Calculated properties

amorphous In-Ga oxide (In:Ga = 1:2), O atom (bonded to 2 In and 1 Ga; 1.82 Å from the defect) at interstitial H (charge -1; as a hydroxyl; nearest metals Ga at 2.4 Å, Ga at 2.4 Å, Ga at 2.5 Å, In at 2.6 Å and Ga at 3.1 Å) by HSE06 on r²SCAN geometries (remark: such values missed their lab check; a learned potential made the glass; metals trap two of the electrons, and in HSE06 such forms are almost never as stable as charge +1; includes a lasting rearrangement of the glass) → ¹⁷O quadrupolar coupling constant C_Q 4.49 MHz
CoAl (Pm-3m), randomly located aluminum vacancy defects (V_Al), 2.8 per 100 lattice sites, or 6% of the Al sites, begun with parallel moments by LDA on PBEsol geometries → density of states at the Fermi level 0.29 states/(eV atom)
amorphous In-Ga-Zn-O (In:Ga:Zn = 1:1:2), O atom (neighbours Ga at 1.81 Å (which has 4 O), Ga at 1.89 Å (4 O), Zn at 1.95 Å (4 O); 3.24 Å from the defect) at an O vacancy with one H 2.4 Å away (charge -1; as H on metal; the missing O was bonded to 1 In, 1 Ga and 2 Zn; the metals nearest to the vacant site are Zn at 1.5 Å, Zn at 1.6 Å, In at 2.0 Å, Ga at 3.0 Å and Ga at 3.6 Å) by HSE06 on r²SCAN geometries (remark: such values missed their lab check; a learned potential made the glass; it may ionize in a larger cell; metals trap two of the electrons, and in HSE06 such forms are almost never as stable as charge +1; includes a lasting rearrangement of the glass; the sign means little, as η is near 1) → ¹⁷O quadrupolar coupling constant C_Q -4.66 MHz, quadrupole asymmetry parameter η 0.98
interfacial As dangling bond backed by three Ga, with H added, in HfO2/GaAs(110), 1.1 Å into the GaAs from interface 2, the lower (110) face of GaAs against HfO2 by HISS (remark: one site in one model; a lower structure may be missing; not checked against measurements) → final-minus-initial energy of the passivation reaction, exchanging atoms with molecular H2, at EF = Ev + Eg/2 of GaAs -0.33 eV
the gas-phase dissociation CoCp(py)⁻ → Co(py)⁻ + Cp, py: pyridine by ωB97M-V//ωB97X-D3(BJ) (remark: not checked against measurements; the double hybrid and the other functionals disagree; spin-contaminated; a ground state's spin is unsure) → dissociation energy at 0 K 3.56 eV
cathodic half-reaction [Ce(H3SiO4)(H2O)7]³⁺ + e⁻ → [Ce(H3SiO4)(H2O)7]²⁺ in aqueous medium, ligand, in any protonation state: silicate by ωB97M-V/C-PCM//B3LYP-D4 with no outer waters and a literature proton hydration energy (remark: the same calculation in ωB97M-V/SMD missed its lab check) → standard reduction potential vs. SHE 2.68 V
Pt(CH3)2(CO)2 + NH3 → PtH(CH3)2(NH2)(CO)2 (gas phase, oxidative addition) by ωB97X-D3(BJ) (remark: the path may end in a higher isomer of the product) → ZPE contribution to the enthalpy of reaction 3.6 kJ/mol
free-standing (100) slab of polar orthorhombic (Pca21) ZrO2 with 6 cation layers, polar axis c, with 2 H2O taken up on each face per 26 Å² cell by r²SCAN on r²SCAN+rVV10 geometries (remark: the same calculation in r2SCAN+rVV10 missed its lab check; the bare film is only metastable) → average adsorption energy E_ads per H2O molecule, referenced to the clean slab (negative if favourable) -1.315 eV
amorphous InGaZnO4 with an amorphous SiO2 overlayer, O atom (bonded to 2 In at 2.07 to 2.11 Å and 1 W at 2.22 Å; bonded to the added W; 6.0 Å into the amorphous InGaZnO4 from the other interface) at W on Ga's site with added H (charge +4; 6.8 Å into the amorphous InGaZnO4 from the interface) in a stack by HSE06 ΔSCF (remark: atoms' shifts narrowly missed their lab check; one small model of the interface; includes a wider rearrangement of the stack; an unsure alignment) → ΔEB(O 1s) relative to the same atom in the defect-free system 1.29 eV
CH3CH2CH2C adsorbed on Co/Si-terminated CoSi2(110) by rev-vdW-DF2 → minimum adsorbate–surface C–Si distance 1.88 Å, minimum adsorbate–surface C–Co distance 2.09 Å, C–C bond length in the adsorbate 1.53 Å
adsorbed CH3CCHCCH on Al-terminated NiAl(100) by rev-vdW-DF2 (remark: this method missed its lab check) → E_f (vs. CH4(g), H2(g)) 4.32 eV
BN, B primary knock-on atom (PKA), hexagonal BN structure, bonded to 3 N, 192-atom cell at 0 K, at r2SCAN+rVV10's lattice, kicked along [-0.54 -0.46 1 0.4], 43° from pointing at a bonded neighbour, on a line that passes 0.8 Å from the B atom 5.0 Å ahead, one trajectory after a recoil of 32.6 eV by PBEsol on r²SCAN geometries (remark: not checked against measurements) → maximum potential energy along the trajectory relative to the perfect crystal 25.23 eV
gaseous SiMe2(OEt), name: ethoxodimethylsilicon by G0W0@ωB97X-D3(BJ)//ωB97X-D3(BJ) (remark: not checked against measurements) → EB of occupied level 7 (numbered from the HOMO, degenerate levels grouped) 13.3 eV, EB of occupied level 8 (numbered from the HOMO, degenerate levels grouped) 13.5 eV, EB of occupied level 9 (numbered from the HOMO, degenerate levels grouped) 13.8 eV, EB of occupied level 10 (numbered from the HOMO, degenerate levels grouped) 14.0 eV, EB of occupied level 11 (numbered from the HOMO, degenerate levels grouped) 14.4 eV, EB of occupied level 12 (numbered from the HOMO, degenerate levels grouped) 14.6 eV
Si(100)(2×1) with two H atoms per dimer (one on each Si), etch step (*Si)2(*SiH)Si• + FNO(g) → (*Si)2(*SiH)SiF + NO(g) (the dangling bond taking F from FNO), 1.18 nm² cell by r²SCAN+rVV10 (remark: this method missed its lab check on barriers; no saddle was found; semilocal DFT tends to lower or remove radicals' barriers) → reaction barrier relative to the initial structure of the pathway 0.00 eV
aqueous conversion of [Ga(C4H13N3)(H2O)3]³⁺ (octahedral, singlet, ligand bound by 3 amine N) to [Ga(C4H14N3)(OH)(H2O)3]³⁺ (octahedral, singlet, ligand bound by 2 amine N, protonated at amine N), balanced by liquid water; ligand, in any protonation state: diethylenetriamine by LC-ωPBE-D3(BJ)/SMD//B3LYP-D4 with no outer waters (remark: not checked against measurements) → change in standard Gibbs free energy at 25 °C 6.5 kJ/mol
clean Mo(110) surface, band of the symmetric Mo-C stretch of CH3 bonded to three Mo (one mode per cell) at the reacting site after the step OMe* → O* + CH3* (earlier: OMe is adsorbed alone), 1.1 nm² cell by PBEsol (remark: such values missed their lab check in r2SCAN+rVV10; the product may have lower forms) → harmonic wavenumber 429 1/cm
amorphous In-Ga-Zn-O (In:Ga:Zn = 1:3:2), O atom (bonded to 2 Ga and 1 Zn; to 1 In, 2 Ga and 1 Zn without the defect; 3.48 Å from the defect) at an O vacancy (charge 0; the missing O was bonded to 2 In, 1 Ga and 1 Zn; nearest metals In at 1.8 Å, Zn at 1.9 Å, In at 2.3 Å, Zn at 3.2 Å and Ga at 3.2 Å) by LAK on r²SCAN geometries (remark: such values missed their lab check; a learned potential made the glass; includes a lasting rearrangement of the glass) → ¹⁷O quadrupolar coupling constant C_Q 3.75 MHz
W (Im-3m), Mn replacing W at the coherent twin interface with (112) twin plane by RPBE on r²SCAN geometries (remark: not checked against measurements) → segregation energy at the site closest to the fault plane (negative = bound) -0.018 eV, E_seg at the most stable site near the fault, negative for binding -0.233 eV
non-crystalline Ga-Zn oxide of metal composition Ga:Zn = 1:1, O atom (bonded to 2 Ga and 1 Zn; 3.03 Å from the defect) at an O vacancy with one H 2.5 Å away (charge -1; as H on metal; the missing O was bonded to 1 Ga and 2 Zn; the metals nearest to the vacant site are Ga at 1.6 Å, Zn at 1.7 Å, Zn at 2.2 Å, Ga at 2.9 Å and Ga at 3.3 Å) by LAK on r²SCAN geometries (remark: such values missed their lab check; a learned potential made the glass; metals trap two of the electrons) → ¹⁷O quadrupolar coupling constant C_Q 4.84 MHz
O dangling bond (backed by one Si) with added H near the interface of amorphous SiO2 on monolayer MoS2, 1.1 Å into the amorphous SiO2 from interface 1 by r²SCAN+rVV10 (remark: one site in one model; this method missed its lab check) → equilibrium O-H bond length, charge state 0 0.973 Å, oxygen–hydrogen harmonic stretching wavenumber, charge state 0 3597 1/cm, fundamental O-H stretch frequency (anharmonic), charge state 0 3370 1/cm, harmonic ω(O-D) at charge state 0 2619 1/cm, anharmonic O-D stretching frequency, charge state 0 2499 1/cm
AlN, Ni_Al defect, charge +1, spin 1, about C3v symmetry, nucleus: Al with 4 N at 1.89 Å, 5.03 Å from the atom with the most spin by HSE06 (remark: may be spin-contaminated; the isotropic part lacks core polarization) → ²⁷Al principal hyperfine constant Aii (smallest in magnitude) -1.47 MHz, intermediate-magnitude principal value of the ²⁷Al hyperfine tensor -1.59 MHz, largest-magnitude principal value of the ²⁷Al hyperfine tensor -1.59 MHz
carbon-bridged OSG (SiCOH) with bridging CH2:O = 1:3 (model Si32C16O48H32), reaction Si-C + H2S → Si-SH + H-C of one molecule with one Si-C bond, at one 1.84 Å bond picked as typical, with the attacked Si bonded to 3 O and 1 C, and the leaving C to 2 H and 2 Si at angles of 110°, 110° and 110° to the bond by transition-state theory on r²SCAN+rVV10 (remark: not checked against measurements; the glass is a bond-switching model; other bonds change too; no tunnelling or back reaction) → base-10 logarithm of the ZPE-inclusive rate prefactor in s⁻¹ at 25 °C 11.2, log10 rate coefficient (s⁻¹, molecule already at the bond, 400 °C) -11.9, log10 per-bond rate (s⁻¹, equilibrated with 1 bar of gas, 400 °C) -14.5, base-10 logarithm of the ZPE-inclusive rate prefactor in s⁻¹ at 400 °C 10.9, log10 rate coefficient (s⁻¹, molecule already at the bond, 900 °C) -2.3, log10 per-bond rate (s⁻¹, equilibrated with 1 bar of gas, 900 °C) -5.9
4H-SiC, Ti_Si-O_C associate, 4H polytype, charge -1, spin 1/2, on the hexagonal site of C and the quasi-cubic site of Si, about Cs symmetry, nucleus: C with 3 Si at 1.84 to 1.85 Å and 1 Ti at 2.07 Å, 2.07 Å from the atom with the most spin, mean of 2 alike by HSE06 → smallest-magnitude principal value of the ¹³C hyperfine tensor -8.17 MHz, intermediate-magnitude principal value of the ¹³C hyperfine tensor -10.4 MHz, ¹³C hyperfine tensor eigenvalue with the largest absolute value -12.8 MHz, core-polarization contribution to the ¹³C isotropic hyperfine coupling constant 0.78 MHz
amorphous In-Ga-Zn oxide (In:Ga:Zn = 1:2:1), 99 O atoms, defect-free, quenched sample 5 by r²SCAN (remark: not checked against measurements; a learned potential made the glass) → SD over atoms of the O 1s chemical shift (initial state) 0.39 eV, minimum initial-state O 1s binding energy shift relative to the mean -0.92 eV, largest positive deviation of the initial-state O 1s core-electron binding energy (CEBE) from its mean over the atoms 1.03 eV